{"compound": "RhIn₄", "space_group": "P4/mmm", "method": "r²SCAN", "rhodium 4d occupation number per atom": 8.5, "occupied Rh 4d band centre relative to E_F [eV]": -2.48, "indium 5s occupation number per atom": 1.1, "occupied In 5s band centre relative to E_F [eV]": -5.54, "indium 5p occupation number per atom": 1.8, "occupied In 5p band centre relative to E_F [eV]": -3.12}
{"compound": "ErMoB₄", "space_group": "Pbam", "method": "r²SCAN", "modulus of rigidity [GPa]": 202, "modulus of elasticity [GPa]": 467, "transverse contraction ratio": 0.16, "density ρ [g/cc]": 8.15, "incompressibility K [GPa]": 226, "universal elastic anisotropy index": 0.05}
{"compound": "Mn(SO₄)F", "space_group": "P-1", "method": "r²SCAN+U", "enthalpy of formation [eV per atom]": -1.89}
{"compound": "C₁₈H₁₃NO", "space_group": "C2/c", "method": "r²SCAN+rVV10", "ΔE(VB1–VB2) [eV]": 0.00}
{"compound": "CsMo₄O₄(P₃O₁₀)(P₂O₇)₂", "space_group": "P-1", "method": "r²SCAN+U", "convex hull distance ΔE_hull [meV/atom]": 0.0, "density ρ [g/cc]": 3.23}
{"compound": "Sc₃Zr₂Bi₃", "space_group": "P6₃/mcm", "method": "r²SCAN", "bare Drude plasma energy [eV]": 2.88, "minimum unscreened plasma energy over polarizations [eV]": 2.36, "first (lowest) plasmon energy [eV]": 16.19, "solar absorptance α_s (opaque) [%]": 51, "daylight transmission at 10 nm thickness [%]": 32, "hyperbolic window width [eV]": 0.00}
{"compound": "C₂₂H₂₆CdN₄O₆", "space_group": "C2", "method": "r²SCAN+rVV10", "stiffness coefficient c46 [GPa]": 1.3}
{"compound": "MgAl₂", "space_group": "I4₁/amd", "method": "r²SCAN", "resistivity × MFP, worst axis [×10⁻¹⁶ Ω m²]": 8.72}